With r²SCAN, we obtain for Ac5O4(TeO3)2I3 (C2/m) a minimum Te–O interatomic distance of 1.86 Å, a minimum Ac–O interatomic distance of 2.45 Å and a minimum Ac–I interatomic distance of 3.54 Å.
With r²SCAN, we obtain for Ru5IrGa6 (Immm) a C44 of 118 GPa, a C55 of 84.7 GPa and a C66 of 118 GPa.
Calculations on Cs2PbMnCl6 (Fm-3m) with r2SCAN+U+rVV10 yield a mean atomic volume of 30.5 Å^3/atom.
With r²SCAN, we obtain for Y2CoIr3Ge4 (P-4m2) a total magnetic moment per atom of 0.00 μB/atom.
Calculations on Rb2SnCl2F2 (I4/mmm) with r2SCAN+rVV10 yield an energy offset between the first and second valence bands of 2.85 eV.
With r²SCAN, we obtain for La2Ni2Cu3 (C2/m) an avg. Bader charge (La) of 1.40 e, an avg. Bader charge (Ni) of -0.71 e and an avg. Bader charge (Cu) of -0.46 e.
With r²SCAN, we obtain for EuCu6P2 (P4/mmm) a plasma energy ħω_p of 4.52 eV, an rms Fermi velocity ⟨v_F²⟩^(1/2) of 5.56 ×10⁵ m/s, a ρ_0 × λ of 15.2 ×10⁻¹⁶ Ω m², a smallest intraband plasma frequency of 4.51 eV, a largest principal plasma frequency of 4.53 eV and a resistivity scaling figure of merit ρλ for the best axis of 14.5 ×10⁻¹⁶ Ω m².
With r2SCAN shifted to the HSE06 gap, we obtain for Ba2Mg2CuP3 (P6_3/mmc) a calculated absorption onset relative to the band gap of 0.76 eV, an energy at which direct absorption first reaches 10 per micrometre of 2.16 eV, a direct contribution to the absorption coefficient at 589 nm of 8.6 per μm and an ideal solar cell efficiency η (thickness L = 0.5 μm, direct absorption) of 13.2 %.
With r²SCAN, we obtain for YMoRu (Imma) a modulus of rigidity (G) of 38.0 GPa, a Young's modulus E of 106 GPa, a Poisson's ratio σ of 0.39, a ρ_calc of 8.49 g/cm3, an incompressibility K of 163 GPa and an A^U of 0.95.
Calculations on TaV2Rh (Ama2) with r²SCAN yield a DOS at E_F of 0.51 per eV per atom.
With r²SCAN, we obtain for Ti2Ni12P7 (P-6) an average imaginary part of the interband relative permittivity (800–2500 nm) of 45.
With r²SCAN, we obtain for LaCu5Si3 (Cmcm) an EFG tensor eigenvalue V_zz for La of 1.92 ×10²¹ V/m², an EFG asymmetry parameter η at the La site of 0.16, an absolute value of the nuclear quadrupole coupling constant of lanthanum of 9.56 MHz and a frequency of the uppermost La NQR line of 2.04 MHz.
Calculations on NaYMnWO6 (P21) with r2SCAN+U yield an oxygen 2p occupation number per atom of 5.0 and an occupied O 2p band centre relative to the VBM of -3.57 eV.
With r²SCAN, we obtain for Hf4ZnAl (C2/m) a hafnium 5d occupation number per atom of 3.1, a centroid of the occupied Hf 5d PDOS (E_F = 0) of -1.80 eV, a zinc 3d occupation number per atom of 9.9, a centroid of the occupied Zn 3d PDOS (E_F = 0) of -7.43 eV, an aluminum 3p occupation number per atom of 2.6 and a centroid of the occupied Al 3p PDOS (E_F = 0) of -2.61 eV.
With r²SCAN, we obtain for LaZn2Al (Amm2) a lanthanum 5d occupation number per atom of 2.8, a centroid of the occupied La 5d PDOS (E_F = 0) of -2.24 eV, a lanthanum 4f occupation number per atom of 0.2, a centroid of the occupied La 4f PDOS (E_F = 0) of -1.53 eV, a zinc 3d occupation number per atom of 9.9 and a centroid of the occupied Zn 3d PDOS (E_F = 0) of -7.46 eV.
Calculations on CeNiSi2 (Cmcm) with r²SCAN yield an EFG tensor eigenvalue V_zz for Ni of 0.55 ×10²¹ V/m², an EFG asymmetry parameter η at the Ni site of 0.28, an absolute value of the nuclear quadrupole coupling constant of nickel of 2.17 MHz and a frequency of the uppermost Ni NQR line of 1.10 MHz.